First-principles data

[r²SCAN on r²SCAN+rVV10 geometries] bare RuAl(110), intact adsorbed SO2, coverage 1.00 per nm²: Φ_(surface+adsorbate) = 5.54 eV
[transition-state theory on r²SCAN+rVV10] H-precovered 4H-SiC(000-1) surface with bilayer steps, bare only where the reaction needs open sites, reaction SiH2Cl* + H* → SiH2* + HCl(g) (elimination from an adsorbed fragment; the group's Cl leaves with the other site's H, and its Si atom bonds to that site) at two neighbouring atoms of a step's edge (Si-SiH2Cl and Si-H), 2.62 nm² supercell (remark: not checked against measurements): log10 of the rate coefficient for crossing the barrier, in s⁻¹, at 1100 °C = 4.3, log10 of the rate coefficient for crossing the barrier, in s⁻¹, at 1350 °C = 5.7, log10 of the rate coefficient for crossing the barrier, in s⁻¹, at 1600 °C = 6.8
[DD-RSH-CAM] ZnInGaO4 [R3m], Ir on Zn's site: d_min(Ir–O), q = +3 = 1.82 Å, Δr(Ir) from the lattice site, q = +3 = 0.19 Å, d_min(Ir–O), q = +2 = 1.92 Å, Δr(Ir) from the lattice site, q = +2 = 0.24 Å, d_min(Ir–O), q = +1 = 2.01 Å, Δr(Ir) from the lattice site, q = +1 = 0.20 Å
[r²SCAN] a-Ga2O3:O_i, peroxide configuration when the defect charge is 0, one O coordinated to Ga at 1.92 and 2.08 Å, the other to Ga at 1.89 and 2.10 Å, Fermi energy at the conduction band edge, relative to ½O2 (remark: a learned potential made the glass; not checked against measurements, and a related check on crystals missed; a single hole may be bound too weakly; one site in one model): E^f (q = -1) = -0.20 eV
[DD-RSH-CAM] ordered Ge0.25Si0.75 [P-4m2, tetragonal], N at the Ge position, atomically ordered alloy (remark: this method missed its lab check on levels): zero-phonon energy for electron capture at a centre of charge +1 = 0.63 eV, reorganization energy for electron capture by the q = +1 defect = 0.36 eV, average vibrational quantum for electron capture by a centre of charge +1 = 13 meV, HR factor S, lower limit (e⁻ capture, charge state +1) = 27.9, classical activation energy for non-radiative electron capture by a centre of charge +1 = 0.05 eV
[r²SCAN+rVV10] Si(111) covered with hydrogen except at the reacting site, band of the symmetric Si-Cl stretch of Cl bonded to Si (mixed with the Si-Si stretch of SiH bonded to two Cl and Si; one mode per cell) at the reacting site after the step SiH2Cl2(g) → SiHCl2* + H* (at two neighbouring top atoms (bare Si and bare Si)), 1.2 nm² surface cell (remark: the product may have lower forms): ν̃_harm = 538 1/cm, harmonic frequency of the deuterated isotopologue (D replacing H) = 515 1/cm
[CCSD(T)//ωB97X-D3(BJ)] vapor-phase conversion of Ru(CO)3 into RuH2(CO)3 via H2 oxidative addition (remark: the same calculation in ωB97M-V missed its lab check on activation energies; its basis overbinds saddles with such heavy atoms, so the barrier is probably too low): TS enthalpy at 298 K relative to separated reactants (singlet pathway, step 2 of 2) = -75.0 kJ mol⁻¹
[rev-vdW-DF2//r²SCAN+rVV10] α-quartz SiO2(0001) with a geminal silanol density of 9.7 nm⁻², etch step (*O)2SiF2 + H2O(g) + H2O(g) → (*O)SiF2(OH) + *OH + H2O(g) (H2O breaking the Si-O back bond, with a second H2O as the proton's relay), cell area 1.44 nm² (remark: not checked against measurements): E(slab with both reactants co-adsorbed) − E(slab) − ΣE(isolated molecules) = -1.18 eV, energy of the separated products relative to the separated reactants = 0.06 eV, ΔE_r for the most favorable site identified (isolated reactants → isolated products) = -0.37 eV, final-state energy relative to the separated reactants (products still adsorbed) = -0.52 eV